hexagonal La3ZnAl3Si2 (space group No. 189) by GGA-PBEsol -> atomic volume 22 Å^3/atom